Simulation summary

Within PBEsol on HSE06 geometries, Al on Ge's site in rutile GeO2 in P42/mnm (charge 0, spin 1/2, about Cs symmetry, nucleus: Al with 6 O at 1.83 to 1.97 Å, part of the defect, 1.97 Å from the atom with the most spin) is found to have a ²⁷Al quadrupolar coupling constant of -4.23 MHz and a spin-up minus spin-down electron count in the atom's Voronoi cell of -0.004 electrons.

Al on Si's site in Si2N2O in Cmc21 (charge 0, spin 1/2, about C1 symmetry, nucleus: Al with 1 O at 1.69 Å and 3 N at 1.80 to 1.93 Å, part of the defect, 1.93 Å from the atom with the most spin) was studied in DFT-HSE06, where its ²⁷Al quadrupolar coupling constant equals 13.3 MHz, its asymmetry of the EFG tensor equals 0.15, its spin-up minus spin-down electron count in the atom's Voronoi cell equals -0.005 electrons, its s-orbital spin population in the atom's PAW sphere equals -0.002 electrons and its local p-channel spin population (PAW-sphere projection) equals -0.005 electrons.

A Mg_{Al} center in alpha-Al2O3 in #167 (charge 0, spin 1/2, about C1 symmetry, nucleus: Al with 6 O at 1.83 to 1.98 Å, 1.87 Å from the atom with the most spin) was studied in PBEsol on HSE06 geometries, where its ²⁷Al quadrupolar coupling constant equals -2.67 MHz and its spin-up minus spin-down electron count in the atom's Voronoi cell equals -0.004 electrons.

The V_{N}-O_{N} associate in wurtzite AlN (charge -1, spin 1/2, about Cs symmetry, nucleus: Al with 4 N at 1.86 to 1.90 Å, 5.2 Å from the atom with the most spin, mean of 2 alike) was studied in DFT-HSE06 (remark: the sign means little, as η is near 1), where its ²⁷Al quadrupolar coupling constant equals 2.38 MHz and its asymmetry of the EFG tensor equals 1.

Within DFT-HSE06, the Al_{Si}-Al_{Si} associate in alpha-quartz SiO2 (charge -1, spin 1/2, about C1 symmetry, nucleus: Al with 4 O at 1.70 to 1.82 Å, part of the defect, 1.82 Å from the atom with the most spin) is found to have a ²⁷Al quadrupolar coupling constant of 11.1 MHz, an asymmetry of the EFG tensor of 0.29, a spin-up minus spin-down electron count in the atom's Voronoi cell of -0.006 electrons, a s-orbital spin population in the atom's PAW sphere of -0.003 electrons, a local p-channel spin population (PAW-sphere projection) of -0.006 electrons and an integrated d spin density inside the atomic PAW sphere of -0.001 electrons.

Al on Si's site next to Pt on Si's site in diamond cubic Si in Fd-3m (charge 0, spin 1/2, about C1 symmetry, nucleus: Al with 3 Si at 2.43 to 2.45 Å and 1 Pt at 2.44 Å, part of the defect, 3.86 Å from the atom with the most spin) was studied in r²SCAN on HSE06 geometries, where its ²⁷Al quadrupolar coupling constant equals 8.65 MHz and its spin-up minus spin-down electron count in the atom's Voronoi cell equals 0.019 electrons.

Within DFT-HSE06, the O_{i}-Al_{Ga} associate in beta-Ga2O3 (charge -1, spin 1/2, on the Ga site with 6 O at a mean 2.00 Å, about C1 symmetry, nucleus: Al with 6 O at 1.81 to 2.02 Å, part of the defect, 3.47 Å from the atom with the most spin) (remark: this charge is never the stable one) is found to have a ²⁷Al quadrupolar coupling constant of -6.29 MHz, an asymmetry of the EFG tensor of 0.49, a spin-up minus spin-down electron count in the atom's Voronoi cell of 0.001 electrons and an integrated d spin density inside the atomic PAW sphere of 0.001 electrons.

Within r²SCAN on HSE06 geometries, the H_{i}-Al_{Hf} associate in m-HfO2 (charge -1, spin 1/2, about C1 symmetry, nucleus: Al with 6 O at 1.87 to 2.13 Å, part of the defect, 4.24 Å from the atom with the most spin) (remark: this charge is never the stable one) is found to have a ²⁷Al quadrupolar coupling constant of 5.74 MHz and a spin-up minus spin-down electron count in the atom's Voronoi cell of 0.000 electrons.